Simulation summary

lithium nickel oxide (LiNiO2) [#11] by r²SCAN+U -> spin-induced phonon frequency shift at the Gamma point 45 cm^-1, lowest Γ-point optical phonon frequency across both magnetic orders 145 cm^-1
cobalt manganese nitride (CoMn2N3) [#44] by r²SCAN -> E_f -0.32 eV/atom